Computed values

Within r²SCAN, Ca2PdCu2 (Immm) is found to have a magnetic moment of 0.00 μB/atom.
Within r2SCAN+rVV10, YBiTe3 (R3m) is found to have a magnetic moment of 0.00 μB/atom.
AgCu2PS4 (Pmn21) was studied in r2SCAN+rVV10, where its magnetic moment equals 0.00 μB/atom.
Within r2SCAN+rVV10, InGe2Bi (I-42d) is found to have a magnetic moment of 0.00 μB/atom.
Within r²SCAN, SmInS3 (Pnma) (remark: 4f moments left out) is found to have a magnetic moment of 0.00 μB/atom.
Tl3AsO4 (thallous arsenate) (P63) was studied in r2SCAN+rVV10, where its magnetic moment equals 0.00 μB/atom.
Within r2SCAN+rVV10, OsAsP (P2/m) is found to have a magnetic moment of 0.00 μB/atom.
Within optB86b-vdW, 2H-tungsten disulphide is found to have a magnetic moment of 0.00 μB/atom.
Within r²SCAN, LaAuO3 (P21/c) is found to have a magnetic moment of 0.00 μB/atom.
Y3Sn (P42/n) was studied in r²SCAN, where its magnetic moment equals 0.00 μB/atom.
Within r2SCAN+rVV10, Tl5Nb2S4Br9 (Immm) is found to have a magnetic moment of 0.00 μB/atom.
K2VS2F (P-3m1) was studied in r2SCAN+rVV10 (remark: the magnetic order is undecided), where its magnetic moment equals 0.00 μB/atom.
Within r²SCAN, Sc4CoZn3 (P4/mmm) is found to have a magnetic moment of 0.00 μB/atom.
chalcopyrite CuBSe2 was studied in r²SCAN, where its magnetic moment equals 0.00 μB/atom.
Sr2Pd3Bi4 (I4/mmm) was studied in r²SCAN, where its magnetic moment equals 0.00 μB/atom.
SrCuCdF7 (P21/c) was studied in r2SCAN+U, where its magnetic moment equals 0.00 μB/atom.